Relaxed structures from a DFT study of an adlayer of dmap on Al-terminated Ni2Al3(10-11)

They can include metastable forms and reference structures, such as a clean host or a free molecule. Learned potentials proposed many of the starting structures, and made any amorphous part.

A slab (Al60C10H24N2Ni30O2), relaxed in rev-vdW-DF2 with the first 50 atoms held:
128
Lattice="11.7163 0 0 -5.5533 10.3166 0 0 0 30" pbc="T T F"
Al 5.361 1.13 6
Al 1.908 3.193 6
Al -1.546 5.256 6
Al 6.716 7.32 6
Al 3.262 9.383 6
Al 2.685 0.572 6.107
Al 8.154 1.882 6.054
Al -0.769 2.635 6.107
Al 4.7 3.946 6.054
Al 7.493 4.698 6.107
Al 1.246 6.009 6.054
Al 4.039 6.762 6.107
Al -2.208 8.072 6.054
Al 0.585 8.825 6.107
Al 6.055 10.136 6.054
Ni 9.837 0.777 7.418
Ni 6.383 2.841 7.418
Ni 2.929 4.904 7.418
Ni -0.524 6.967 7.418
Ni -3.978 9.031 7.418
Ni 7.162 0.221 7.528
Ni 3.708 2.284 7.528
Ni 0.254 4.348 7.528
Ni -3.2 6.411 7.528
Ni 5.063 8.474 7.528
Al 2.598 0.427 8.839
Al -0.856 2.49 8.839
Al 7.407 4.553 8.839
Al 3.953 6.617 8.839
Al 0.499 8.68 8.839
Al 5.391 1.179 8.892
Al 8.184 1.932 8.946
Al 1.937 3.243 8.892
Al 4.73 3.995 8.946
Al -1.517 5.306 8.892
Al 1.276 6.059 8.946
Al 6.746 7.369 8.892
Al -2.178 8.122 8.946
Al 3.292 9.433 8.892
Al 6.085 10.185 8.946
Ni 7.074 0.074 10.257
Ni 3.62 2.138 10.257
Ni 0.166 4.201 10.257
Ni -3.287 6.264 10.257
Ni 4.975 8.328 10.257
Ni 0.945 1.582 10.366
Ni 9.207 3.645 10.366
Ni 5.753 5.708 10.366
Ni 2.299 7.771 10.366
Ni -1.155 9.835 10.366
Al 6.018 10.071 11.643
Al 2.602 0.415 11.695
Al 5.393 1.226 11.742
Al 8.082 1.787 11.68
Al -0.827 2.519 11.716
Al 4.646 3.859 11.692
Al 7.41 4.594 11.725
Al -1.479 5.365 11.696
Al 1.197 5.916 11.689
Al 3.964 6.601 11.694
Al -2.27 7.98 11.686
Al 0.515 8.728 11.721
Al 1.978 3.295 11.764
Al 6.757 7.428 11.771
Al 3.347 9.485 11.752
Ni 9.114 3.497 13.097
Ni 2.212 7.646 13.118
Ni 0.84 1.407 13.226
Ni 6.414 2.91 13.193
Ni -0.484 7.054 13.166
Ni 9.869 0.914 13.304
Ni 5.654 5.485 13.294
Ni -3.881 9.12 13.329
Ni -1.239 9.613 13.263
Ni 3.009 5.038 13.385
Al -1.528 5.267 14.329
Al 2.845 0.809 14.361
Al 5.532 1.012 14.391
Al 1.819 3.294 14.435
Al 4.157 7.028 14.364
Al 6.858 7.218 14.434
Al 3.102 9.536 14.429
Al 5.818 9.757 14.362
Al -0.759 2.713 14.484
Al 8.072 1.915 14.634
Al 4.585 3.635 14.608
Al 7.558 4.626 14.566
Al 1.141 5.981 14.593
Al -2.253 7.874 14.646
Al 0.607 8.693 14.6
O 7.779 3.322 15.988
O 0.866 7.33 15.979
N 4.837 3.788 16.934
H 5.961 5.593 16.885
H -3.895 9.233 16.902
H -2.391 10.2 16.898
H 4.21 5.799 17.016
N -2.103 8.103 16.955
H 5.723 1.886 17.064
H 2.73 3.966 17.102
H 3.354 2.304 17.23
H -0.331 9.231 17.153
C 7.35 3.281 17.347
H -2.286 6.003 17.273
H -0.222 6.184 17.301
H 7.906 6.908 17.255
C 0.276 7.173 17.272
C -2.882 9.309 17.32
C 5.058 5.185 17.356
C 5.879 2.887 17.509
C 3.544 3.349 17.51
C -0.742 8.279 17.541
C -2.764 6.94 17.589
H 8.09 1.272 17.703
H 7.508 4.289 17.777
H 9.281 2.565 17.994
C 8.223 2.288 18.111
H 2.134 6.439 18.088
C 1.381 7.204 18.325
H 1.882 8.185 18.324
H -2.936 9.412 18.421
H 5.139 5.255 18.459
H 5.687 2.808 18.599
H 3.566 3.447 18.613
H -0.868 8.393 18.636
H -2.726 7.037 18.692
H 7.975 2.273 19.183
H 0.982 7.003 19.331

A slab (Al60C15H36N3Ni30O3), relaxed in rev-vdW-DF2 with the first 50 atoms held:
147
Lattice="11.7163 0 0 -5.5533 10.3166 0 0 0 30" pbc="T T F"
Al 5.361 1.13 6
Al 1.908 3.193 6
Al -1.546 5.256 6
Al 6.716 7.32 6
Al 3.262 9.383 6
Al 2.685 0.572 6.107
Al 8.154 1.882 6.054
Al -0.769 2.635 6.107
Al 4.7 3.946 6.054
Al 7.493 4.698 6.107
Al 1.246 6.009 6.054
Al 4.039 6.762 6.107
Al -2.208 8.072 6.054
Al 0.585 8.825 6.107
Al 6.055 10.136 6.054
Ni 9.837 0.777 7.418
Ni 6.383 2.841 7.418
Ni 2.929 4.904 7.418
Ni -0.524 6.967 7.418
Ni -3.978 9.031 7.418
Ni 7.162 0.221 7.528
Ni 3.708 2.284 7.528
Ni 0.254 4.348 7.528
Ni -3.2 6.411 7.528
Ni 5.063 8.474 7.528
Al 2.598 0.427 8.839
Al -0.856 2.49 8.839
Al 7.407 4.553 8.839
Al 3.953 6.617 8.839
Al 0.499 8.68 8.839
Al 5.391 1.179 8.892
Al 8.184 1.932 8.946
Al 1.937 3.243 8.892
Al 4.73 3.995 8.946
Al -1.517 5.306 8.892
Al 1.276 6.059 8.946
Al 6.746 7.369 8.892
Al -2.178 8.122 8.946
Al 3.292 9.433 8.892
Al 6.085 10.185 8.946
Ni 7.074 0.074 10.257
Ni 3.62 2.138 10.257
Ni 0.166 4.201 10.257
Ni -3.287 6.264 10.257
Ni 4.975 8.328 10.257
Ni 0.945 1.582 10.366
Ni 9.207 3.645 10.366
Ni 5.753 5.708 10.366
Ni 2.299 7.771 10.366
Ni -1.155 9.835 10.366
Al 4.666 3.884 11.641
Al 2.635 0.456 11.732
Al 5.434 1.235 11.741
Al 8.104 1.79 11.665
Al -0.838 2.536 11.719
Al 2 3.317 11.681
Al 7.407 4.544 11.673
Al -1.503 5.375 11.742
Al 1.178 5.925 11.718
Al 6.791 7.419 11.749
Al -2.264 7.995 11.712
Al 0.492 8.673 11.705
Al 3.296 9.48 11.731
Al 5.994 10.034 11.682
Al 3.985 6.675 11.75
Ni 0.863 1.432 13.103
Ni 9.868 0.855 13.155
Ni 9.102 3.425 13.231
Ni 5.631 5.545 13.224
Ni 2.228 7.568 13.247
Ni 6.484 2.949 13.29
Ni 2.96 5.04 13.273
Ni -0.462 7.072 13.345
Ni -3.92 9.164 13.297
Ni -1.287 9.653 13.282
Al 1.765 3.296 14.283
Al 4.463 3.602 14.344
Al 7.637 4.945 14.314
Al 5.369 1.147 14.388
Al -1.411 5.164 14.367
Al 6.61 7.464 14.392
Al 0.727 8.987 14.382
Al 3.409 9.305 14.373
Al -0.753 2.564 14.55
Al 2.663 0.687 14.573
Al 8.053 1.599 14.579
Al 5.961 10.161 14.621
Al 1.184 5.926 14.738
Al 4.06 6.676 14.68
Al -2.353 7.852 14.658
O -0.591 1.252 15.922
O 2.256 0.723 16.314
O 1.104 5.82 16.518
H 6.328 5.862 16.666
H 9.217 3.694 16.816
H 5.298 4.41 16.77
H -0.282 9.102 16.8
N 8.258 1.806 16.945
H -0.15 7.322 16.885
H 4.133 0.271 17.029
H 7.457 3.74 16.988
N 4.278 6.244 17.015
N -2.117 8.048 16.964
H 6.141 1.844 17.056
H -1.981 5.94 17.066
H 3.099 4.519 17.247
C 5.477 5.41 17.197
H 5.397 8.019 17.21
H 3.589 10.266 17.182
C 3.067 0.24 17.344
H 6.88 0.233 17.254
C 10.813 1.279 17.306
C 8.367 3.226 17.324
H 8.099 6.603 17.328
C -0.683 8.197 17.275
H -0.647 3.455 17.419
C 6.985 1.298 17.503
C -2.551 6.755 17.535
H -3.946 8.987 17.451
C 9.33 0.969 17.558
H 3.666 8.2 17.557
C 3.185 5.517 17.71
C 1.799 6.152 17.678
C 4.53 7.537 17.684
C -2.875 9.111 17.683
H 11.335 0.418 17.775
H 0.765 2.498 17.837
H 1.899 7.26 17.764
C -0.326 2.541 17.936
H 3.14 2.17 18.317
H 5.711 5.305 18.276
H 8.466 3.34 18.422
H -0.537 8.274 18.372
C 2.956 1.12 18.592
H 6.97 1.429 18.604
H -2.378 6.748 18.629
H 9.177 0.962 18.658
H 3.507 5.381 18.765
H -0.025 5.933 18.844
H 4.723 7.378 18.764
H -2.73 8.923 18.768
C 1.034 5.655 18.912
H 1.953 1.049 19.042
H -0.594 2.619 19.003
H 1.094 4.559 18.981
H 3.697 0.819 19.351
H 1.454 6.087 19.834

A slab (Al60C15H36N3Ni30O3), relaxed in rev-vdW-DF2 with the first 50 atoms held:
147
Lattice="11.7163 0 0 -5.5533 10.3166 0 0 0 30" pbc="T T F"
Al 5.361 1.13 6
Al 1.908 3.193 6
Al -1.546 5.256 6
Al 6.716 7.32 6
Al 3.262 9.383 6
Al 2.685 0.572 6.107
Al 8.154 1.882 6.054
Al -0.769 2.635 6.107
Al 4.7 3.946 6.054
Al 7.493 4.698 6.107
Al 1.246 6.009 6.054
Al 4.039 6.762 6.107
Al -2.208 8.072 6.054
Al 0.585 8.825 6.107
Al 6.055 10.136 6.054
Ni 9.837 0.777 7.418
Ni 6.383 2.841 7.418
Ni 2.929 4.904 7.418
Ni -0.524 6.967 7.418
Ni -3.978 9.031 7.418
Ni 7.162 0.221 7.528
Ni 3.708 2.284 7.528
Ni 0.254 4.348 7.528
Ni -3.2 6.411 7.528
Ni 5.063 8.474 7.528
Al 2.598 0.427 8.839
Al -0.856 2.49 8.839
Al 7.407 4.553 8.839
Al 3.953 6.617 8.839
Al 0.499 8.68 8.839
Al 5.391 1.179 8.892
Al 8.184 1.932 8.946
Al 1.937 3.243 8.892
Al 4.73 3.995 8.946
Al -1.517 5.306 8.892
Al 1.276 6.059 8.946
Al 6.746 7.369 8.892
Al -2.178 8.122 8.946
Al 3.292 9.433 8.892
Al 6.085 10.185 8.946
Ni 7.074 0.074 10.257
Ni 3.62 2.138 10.257
Ni 0.166 4.201 10.257
Ni -3.287 6.264 10.257
Ni 4.975 8.328 10.257
Ni 0.945 1.582 10.366
Ni 9.207 3.645 10.366
Ni 5.753 5.708 10.366
Ni 2.299 7.771 10.366
Ni -1.155 9.835 10.366
Al 6.007 10.087 11.638
Al 2.594 0.417 11.696
Al 5.398 1.224 11.743
Al 8.089 1.79 11.689
Al 2.001 3.302 11.728
Al 4.662 3.86 11.681
Al 7.431 4.593 11.742
Al -1.488 5.375 11.69
Al 1.192 5.917 11.691
Al 3.961 6.599 11.673
Al -2.274 7.985 11.688
Al 0.515 8.736 11.721
Al 3.343 9.485 11.747
Al -0.808 2.551 11.766
Al 6.752 7.433 11.771
Ni 2.209 7.65 13.113
Ni 6.408 2.914 13.191
Ni 9.135 3.468 13.172
Ni -0.483 7.063 13.161
Ni 9.856 0.908 13.269
Ni 0.806 1.409 13.269
Ni 3.017 5.052 13.335
Ni 5.663 5.487 13.278
Ni -3.877 9.122 13.325
Ni -1.247 9.619 13.264
Al 2.831 0.847 14.345
Al 1.742 3.352 14.349
Al -1.465 5.236 14.306
Al 4.171 7.042 14.321
Al 5.806 9.735 14.336
Al 5.508 1.023 14.394
Al 6.872 7.218 14.431
Al 3.095 9.549 14.417
Al 4.538 3.64 14.578
Al 7.563 4.634 14.575
Al 1.157 5.981 14.592
Al 0.606 8.685 14.601
Al 8.025 1.916 14.68
Al -0.827 2.558 14.722
Al -2.241 7.869 14.653
O 7.672 3.376 16.008
O 0.922 7.309 15.984
O -1.029 2.376 16.481
N 4.664 3.856 16.842
H 5.716 5.708 16.817
H -2.152 10.265 16.777
H 0.728 1.346 16.929
H 2.551 3.946 16.932
H 3.949 5.838 16.875
N -2.052 8.161 16.941
H -3.749 9.441 16.94
H 10.162 0.125 17.138
H 5.613 1.993 17.068
H 3.237 2.317 17.146
H -0.331 6.126 17.124
C 0.249 7.068 17.225
H 7.857 7.119 17.243
H -0.211 9.16 17.197
C 7.172 3.456 17.345
C 4.811 5.267 17.253
C -2.703 9.447 17.27
C -0.194 1.736 17.421
C 3.374 3.378 17.39
H -2.407 6.099 17.352
C 5.718 3.015 17.478
C -0.688 8.224 17.542
H 4.805 8.277 17.549
C -2.823 7.084 17.606
H 7.272 4.511 17.667
C 10.752 0.516 17.984
H 7.893 1.527 18.006
H 0.544 3.688 17.959
H 9.075 2.847 18.103
H 1.988 6.095 18.062
C 8.022 2.592 18.261
C 1.288 6.898 18.329
H 4.842 5.347 18.358
H -2.684 9.61 18.365
C 0.21 2.776 18.474
H 3.355 3.521 18.487
H 1.866 7.828 18.457
N 5.997 9.72 18.501
H 5.494 2.97 18.563
H -0.819 8.308 18.64
C 5.191 8.509 18.554
H -2.807 7.232 18.703
H 10.026 0.858 18.757
H 5.813 7.665 18.897
H 1.02 2.43 19.134
H -0.655 3.041 19.104
H 7.749 2.739 19.317
H 0.811 6.636 19.286
H 4.325 8.6 19.253
H 1.126 0.507 19.755
C -5.139 9.99 19.806
H -4.595 9.101 20.16
H 5.803 10.245 20.569

A slab (Al60C15H36N3Ni30O3), relaxed in rev-vdW-DF2 with the first 50 atoms held:
147
Lattice="11.7163 0 0 -5.5533 10.3166 0 0 0 30" pbc="T T F"
Al 5.361 1.13 6
Al 1.908 3.193 6
Al -1.546 5.256 6
Al 6.716 7.32 6
Al 3.262 9.383 6
Al 2.685 0.572 6.107
Al 8.154 1.882 6.054
Al -0.769 2.635 6.107
Al 4.7 3.946 6.054
Al 7.493 4.698 6.107
Al 1.246 6.009 6.054
Al 4.039 6.762 6.107
Al -2.208 8.072 6.054
Al 0.585 8.825 6.107
Al 6.055 10.136 6.054
Ni 9.837 0.777 7.418
Ni 6.383 2.841 7.418
Ni 2.929 4.904 7.418
Ni -0.524 6.967 7.418
Ni -3.978 9.031 7.418
Ni 7.162 0.221 7.528
Ni 3.708 2.284 7.528
Ni 0.254 4.348 7.528
Ni -3.2 6.411 7.528
Ni 5.063 8.474 7.528
Al 2.598 0.427 8.839
Al -0.856 2.49 8.839
Al 7.407 4.553 8.839
Al 3.953 6.617 8.839
Al 0.499 8.68 8.839
Al 5.391 1.179 8.892
Al 8.184 1.932 8.946
Al 1.937 3.243 8.892
Al 4.73 3.995 8.946
Al -1.517 5.306 8.892
Al 1.276 6.059 8.946
Al 6.746 7.369 8.892
Al -2.178 8.122 8.946
Al 3.292 9.433 8.892
Al 6.085 10.185 8.946
Ni 7.074 0.074 10.257
Ni 3.62 2.138 10.257
Ni 0.166 4.201 10.257
Ni -3.287 6.264 10.257
Ni 4.975 8.328 10.257
Ni 0.945 1.582 10.366
Ni 9.207 3.645 10.366
Ni 5.753 5.708 10.366
Ni 2.299 7.771 10.366
Ni -1.155 9.835 10.366
Al -2.256 8.013 11.609
Al 2.636 0.487 11.72
Al 8.095 1.809 11.702
Al -0.854 2.519 11.744
Al 1.96 3.295 11.722
Al 4.659 3.851 11.709
Al -1.473 5.381 11.697
Al 1.205 5.907 11.655
Al 3.976 6.656 11.73
Al 6.775 7.43 11.735
Al 0.492 8.665 11.661
Al 5.989 10.059 11.651
Al 5.437 1.225 11.767
Al 7.448 4.587 11.773
Al 3.297 9.483 11.764
Ni -3.924 9.131 13.144
Ni 0.869 1.382 13.197
Ni 2.97 4.984 13.175
Ni 5.689 5.58 13.199
Ni 2.172 7.545 13.191
Ni -1.286 9.674 13.21
Ni 9.863 0.868 13.321
Ni 9.06 3.426 13.318
Ni -0.417 7.056 13.263
Ni 6.427 2.965 13.361
Al -1.495 5.228 14.321
Al -2.395 7.735 14.297
Al 0.708 9.074 14.302
Al 5.169 1.274 14.417
Al 2.022 3.119 14.364
Al 3.353 9.258 14.41
Al -0.658 2.701 14.475
Al 6.727 7.401 14.461
Al 5.962 9.958 14.46
Al 2.624 0.455 14.633
Al 7.95 1.548 14.64
Al 1.153 5.751 14.567
Al 4.037 6.707 14.568
Al 4.576 3.988 14.672
Al 7.5 4.766 14.655
O 6.435 8.81 15.885
O 4.225 5.434 16.017
O 7.422 4.82 16.448
H 9.187 3.817 16.787
H 2.348 7.752 16.84
H -2.558 8.328 16.81
N 1.252 5.942 16.865
H -0.859 6.069 16.932
H 0.579 7.93 16.88
N 2.492 0.062 17.015
H 9.88 0.416 16.954
N 8.109 1.521 16.993
H -1.184 9.449 16.964
H 10.136 2.168 17.102
H 2.159 4.073 17.063
H -0.198 4.426 17.141
H 2.216 9.766 17.056
H 6.299 0.444 17.162
H 0.579 0.826 17.244
H 4.075 1.454 17.16
H 6.482 2.789 17.293
C 8.226 4.049 17.299
C 1.424 7.345 17.273
C 6.459 9.009 17.29
C -2.198 9.228 17.329
C 9.503 1.331 17.428
H 2.454 2.126 17.436
C -0.05 5.485 17.397
C 3.748 5.499 17.358
C 7.345 0.362 17.488
C 2.287 5.08 17.496
H 7.686 7.219 17.541
C 3.099 1.259 17.628
C 7.525 2.721 17.635
H 5.436 9.272 17.637
C -4.423 10.256 17.606
H 3.863 6.548 17.695
H 5.992 7.013 17.923
H 4.437 3.553 18.028
C 6.829 7.718 18.003
H 5.659 4.843 18.074
C 4.603 4.617 18.26
H -2.67 5.764 18.358
H 1.449 7.435 18.379
H -2.169 9.036 18.421
H 9.556 1.233 18.532
H -0.076 5.619 18.496
H 7.396 0.32 18.596
C 8.56 4.807 18.587
H 2.061 5.022 18.581
H 1.212 0.027 18.711
H 3.219 1.118 18.721
H 7.518 2.545 18.732
H 7.035 7.895 19.071
H 9.24 4.212 19.219
H 7.649 5.018 19.169
H 4.365 4.784 19.323

A slab (Al60C15H36N3Ni30O3), relaxed in rev-vdW-DF2 with the first 50 atoms held:
147
Lattice="11.7163 0 0 -5.5533 10.3166 0 0 0 30" pbc="T T F"
Al 5.361 1.13 6
Al 1.908 3.193 6
Al -1.546 5.256 6
Al 6.716 7.32 6
Al 3.262 9.383 6
Al 2.685 0.572 6.107
Al 8.154 1.882 6.054
Al -0.769 2.635 6.107
Al 4.7 3.946 6.054
Al 7.493 4.698 6.107
Al 1.246 6.009 6.054
Al 4.039 6.762 6.107
Al -2.208 8.072 6.054
Al 0.585 8.825 6.107
Al 6.055 10.136 6.054
Ni 9.837 0.777 7.418
Ni 6.383 2.841 7.418
Ni 2.929 4.904 7.418
Ni -0.524 6.967 7.418
Ni -3.978 9.031 7.418
Ni 7.162 0.221 7.528
Ni 3.708 2.284 7.528
Ni 0.254 4.348 7.528
Ni -3.2 6.411 7.528
Ni 5.063 8.474 7.528
Al 2.598 0.427 8.839
Al -0.856 2.49 8.839
Al 7.407 4.553 8.839
Al 3.953 6.617 8.839
Al 0.499 8.68 8.839
Al 5.391 1.179 8.892
Al 8.184 1.932 8.946
Al 1.937 3.243 8.892
Al 4.73 3.995 8.946
Al -1.517 5.306 8.892
Al 1.276 6.059 8.946
Al 6.746 7.369 8.892
Al -2.178 8.122 8.946
Al 3.292 9.433 8.892
Al 6.085 10.185 8.946
Ni 7.074 0.074 10.257
Ni 3.62 2.138 10.257
Ni 0.166 4.201 10.257
Ni -3.287 6.264 10.257
Ni 4.975 8.328 10.257
Ni 0.945 1.582 10.366
Ni 9.207 3.645 10.366
Ni 5.753 5.708 10.366
Ni 2.299 7.771 10.366
Ni -1.155 9.835 10.366
Al 4.664 3.888 11.631
Al 2.63 0.455 11.737
Al 5.437 1.241 11.729
Al 8.112 1.795 11.668
Al -0.831 2.546 11.739
Al 1.998 3.309 11.691
Al 7.409 4.542 11.677
Al 1.172 5.919 11.702
Al -2.265 7.993 11.713
Al 0.488 8.684 11.705
Al 3.302 9.491 11.709
Al 5.998 10.04 11.683
Al -1.51 5.367 11.766
Al 3.997 6.676 11.75
Al 6.791 7.418 11.754
Ni 0.852 1.439 13.131
Ni 9.87 0.848 13.165
Ni 2.956 5.037 13.248
Ni 5.631 5.533 13.232
Ni 2.226 7.582 13.167
Ni 6.492 2.948 13.289
Ni 9.117 3.423 13.257
Ni -0.472 7.074 13.343
Ni -3.923 9.163 13.314
Ni -1.294 9.65 13.286
Al 1.713 3.331 14.296
Al 4.437 3.567 14.308
Al 7.649 4.948 14.321
Al 3.417 9.27 14.332
Al 5.387 1.132 14.366
Al -1.379 5.147 14.41
Al 6.583 7.457 14.399
Al 0.728 8.968 14.39
Al 2.671 0.714 14.567
Al 8.053 1.585 14.573
Al -0.78 2.502 14.627
Al 5.962 10.138 14.612
Al 1.209 5.977 14.691
Al 4.031 6.631 14.71
Al -2.37 7.841 14.663
O -0.599 1.133 16
O 2.405 0.812 16.331
O 1.583 6.459 16.369
H 5.427 4.304 16.741
H 6.353 5.819 16.68
H 4.287 0.126 16.814
N 8.257 1.726 16.903
H 9.59 3.387 16.914
H 3.152 4.292 16.947
H -0.341 7.078 16.931
H 3.278 10.055 16.942
H 6.177 2.127 17.005
H 7.867 3.787 16.969
N 4.28 6.051 17.016
H -0.231 8.833 16.998
H -2.481 5.954 17.115
N -2.206 8.051 17.053
H 6.625 0.412 17.177
C 5.531 5.302 17.196
C 3.285 0.275 17.276
C 10.678 0.8 17.316
C 8.626 3.084 17.344
H 0.758 4.029 17.259
C 9.152 0.667 17.449
C 6.91 1.438 17.446
H 7.776 6.925 17.439
H 5.241 7.885 17.361
C -0.777 7.966 17.393
H 5.488 10.085 17.505
C 3.207 5.199 17.577
C 1.841 5.864 17.605
C -2.862 6.856 17.616
H 3.473 7.921 17.575
H -3.884 9.219 17.572
C -2.795 9.228 17.745
C 4.378 7.326 17.75
C 0.812 4.817 18.025
H 3.771 2.221 18.077
H -0.189 5.259 18.132
H 0.704 1.703 18.15
H 5.767 5.186 18.273
C -0.37 1.679 18.366
H -0.742 2.708 18.366
H 8.664 3.145 18.45
H 1.847 6.667 18.377
H 8.936 0.548 18.532
C 3.477 1.232 18.456
H 6.912 1.549 18.549
H -0.646 7.927 18.495
H 3.493 4.889 18.605
H -2.672 6.794 18.706
H 4.507 7.144 18.836
H -2.615 9.088 18.832
H 2.548 1.347 19.035
H 1.092 4.359 18.988
H 4.261 0.864 19.138
H -0.53 1.256 19.371

A slab (Al60C20H48N4Ni30O4), relaxed in rev-vdW-DF2 with the first 50 atoms held:
166
Lattice="11.7163 0 0 -5.5533 10.3166 0 0 0 30" pbc="T T F"
Al 5.361 1.13 6
Al 1.908 3.193 6
Al -1.546 5.256 6
Al 6.716 7.32 6
Al 3.262 9.383 6
Al 2.685 0.572 6.107
Al 8.154 1.882 6.054
Al -0.769 2.635 6.107
Al 4.7 3.946 6.054
Al 7.493 4.698 6.107
Al 1.246 6.009 6.054
Al 4.039 6.762 6.107
Al -2.208 8.072 6.054
Al 0.585 8.825 6.107
Al 6.055 10.136 6.054
Ni 9.837 0.777 7.418
Ni 6.383 2.841 7.418
Ni 2.929 4.904 7.418
Ni -0.524 6.967 7.418
Ni -3.978 9.031 7.418
Ni 7.162 0.221 7.528
Ni 3.708 2.284 7.528
Ni 0.254 4.348 7.528
Ni -3.2 6.411 7.528
Ni 5.063 8.474 7.528
Al 2.598 0.427 8.839
Al -0.856 2.49 8.839
Al 7.407 4.553 8.839
Al 3.953 6.617 8.839
Al 0.499 8.68 8.839
Al 5.391 1.179 8.892
Al 8.184 1.932 8.946
Al 1.937 3.243 8.892
Al 4.73 3.995 8.946
Al -1.517 5.306 8.892
Al 1.276 6.059 8.946
Al 6.746 7.369 8.892
Al -2.178 8.122 8.946
Al 3.292 9.433 8.892
Al 6.085 10.185 8.946
Ni 7.074 0.074 10.257
Ni 3.62 2.138 10.257
Ni 0.166 4.201 10.257
Ni -3.287 6.264 10.257
Ni 4.975 8.328 10.257
Ni 0.945 1.582 10.366
Ni 9.207 3.645 10.366
Ni 5.753 5.708 10.366
Ni 2.299 7.771 10.366
Ni -1.155 9.835 10.366
Al 8.117 1.793 11.617
Al 2.612 0.447 11.696
Al 5.45 1.224 11.73
Al -0.84 2.506 11.676
Al 4.644 3.854 11.694
Al 7.424 4.583 11.68
Al 3.938 6.593 11.694
Al 6.772 7.439 11.717
Al -2.264 7.992 11.705
Al 0.475 8.653 11.691
Al 3.301 9.462 11.749
Al 5.995 10.028 11.683
Al 1.98 3.279 11.806
Al -1.501 5.37 11.794
Al 1.172 5.885 11.754
Ni 0.83 1.427 13.113
Ni 9.13 3.485 13.094
Ni 9.905 0.816 13.227
Ni 5.683 5.525 13.171
Ni 2.189 7.6 13.162
Ni -1.289 9.684 13.231
Ni 6.486 2.994 13.256
Ni -3.926 9.191 13.305
Ni 2.953 5.007 13.427
Ni -0.449 7.04 13.41
Al 8.018 1.616 14.35
Al 6.746 7.346 14.325
Al 2.671 0.736 14.447
Al 5.337 1.213 14.359
Al -0.803 2.586 14.415
Al 7.681 4.835 14.432
Al 4.144 6.902 14.37
Al 0.673 9 14.371
Al 3.29 9.363 14.422
Al 1.709 3.294 14.523
Al -1.339 5.115 14.515
Al 4.669 3.829 14.593
Al -2.353 7.868 14.585
Al 5.964 10.026 14.685
Al 1.284 6.084 14.906
O 2.345 2.004 15.852
O 8.975 4.92 15.894
O 6.087 10.305 16.423
O 1.161 6.256 16.678
H -1.63 9.922 16.651
N 4.81 3.984 16.752
H 6.011 5.722 16.75
H 4.268 6.033 16.77
N -2.323 7.938 16.759
H -0.353 8.7 16.812
H 6.862 3.536 16.919
H 2.736 4.272 16.931
H -3.926 9.313 16.906
H 3.982 1.529 16.999
H 5.819 2.118 17.025
H -0.878 6.42 17.032
H 7.308 7.634 16.996
H 9.261 1.2 17.147
C 3.075 2.154 17.086
C -1.357 8.983 17.145
C 5.057 5.379 17.171
C -2.818 5.48 17.218
C 5.909 3.171 17.322
C 3.497 3.589 17.345
C -3.627 8.339 17.307
H -0.966 2.15 17.377
H 7.855 5.791 17.39
C -1.889 6.669 17.4
H 5.156 8.234 17.47
H 1.655 8.604 17.648
H 3.655 9.155 17.584
C 11.018 0.04 17.677
C 10.168 1.302 17.77
H 2.809 6.311 17.938
C 1.716 6.459 17.959
C 4.672 9.068 18.003
H 1.966 0.594 18.073
H 8.661 3.513 18.096
C 2.23 1.641 18.239
H -1.4 4.146 18.168
H -1.357 9.124 18.243
H 1.297 2.219 18.313
C 9.257 4.419 18.252
H 0.816 4.54 18.34
H 5.065 5.453 18.275
H 5.91 3.259 18.425
H 3.541 3.777 18.434
H -3.567 8.372 18.411
H 0.097 0.115 18.45
H -1.807 6.87 18.488
C 1.457 7.881 18.455
H 9.863 1.535 18.801
H 0.418 7.995 18.788
C 1.122 5.413 18.94
H 2.78 1.728 19.19
H 9.07 4.793 19.272
H 2.113 8.119 19.299
H 0.19 5.835 19.39
H 6.168 7.335 19.357
N 4.563 8.685 19.416
H 3.052 10.086 19.828
N 2.013 4.925 19.997
C 5.776 8.142 19.995
H 6.587 8.894 20.137
H 3.266 6.622 20.167
H 0.826 3.206 20.266
C 3.956 9.67 20.294
H 10.185 0.201 20.55
C 2.637 5.974 20.792
C 1.28 4.011 20.861
H 5.549 7.717 20.986
H 3.667 9.186 21.242
H 1.888 6.613 21.319
H 0.462 4.526 21.419
H 1.963 3.56 21.597
H 3.275 5.506 21.558
